Computed values

Q: What does r²SCAN+rVV10 give for tetragonal HgGa2Po4 (space group No. 82)?
A: The electronic density of states N(E_F) with SO coupling is 0.019 per eV per atom.

Q: What does r2SCAN meta-GGA give for cubic Laves phase CaPt2?
A: The electronic density of states N(E_F) with SO coupling is 0.69 per eV per atom and the SOC-corrected cohesive energy is 5.13 eV per atom.

Task: estimate the r2SCAN meta-GGA result for tetragonal Ag4USe5 (space group No. 87).
Answer: electronic density of states N(E_F) with SO coupling 0.32 per eV per atom

Q: What does r2SCAN meta-GGA give for orthorhombic Sc2PtCuAl4 (space group No. 38)?
A: The electronic density of states N(E_F) with SO coupling is 0.29 per eV per atom and the SOC-corrected cohesive energy is 4.70 eV per atom.

Q: What does r2SCAN meta-GGA give for orthorhombic Ba2Au2Sn3 (space group No. 63)?
A: The electronic density of states N(E_F) with SO coupling is 0.36 per eV per atom.

Q: What does r2SCAN meta-GGA give for cubic HfAgAuZn (space group No. 216)?
A: The electronic density of states N(E_F) with SO coupling is 0.40 per eV per atom.

Task: estimate the r2SCAN meta-GGA result for hexagonal YPt3Cu2 (space group No. 191).
Answer: electronic density of states N(E_F) with SO coupling 0.51 per eV per atom and SOC-corrected cohesive energy 5.20 eV per atom

Q: What does r2SCAN meta-GGA give for orthorhombic CuAu14Ga (space group No. 38)?
A: The electronic density of states N(E_F) with SO coupling is 0.31 per eV per atom.

Task: estimate the r2SCAN meta-GGA result for tetragonal Ba2PdPt4Ga3 (space group No. 115).
Answer: electronic density of states N(E_F) with SO coupling 0.45 per eV per atom

Task: estimate the r2SCAN meta-GGA result for orthorhombic Mg2Pd3Au3 (space group No. 47).
Answer: electronic density of states N(E_F) with SO coupling 0.19 per eV per atom

Q: What does r²SCAN+rVV10 give for tetragonal CuAuIn2Te4 (space group No. 121)?
A: The electronic density of states N(E_F) with SO coupling is 0.00 per eV per atom.

Task: estimate the r2SCAN meta-GGA result for monoclinic Fe2Pd8Au (space group No. 12).
Answer: electronic density of states N(E_F) with SO coupling 0.61 per eV per atom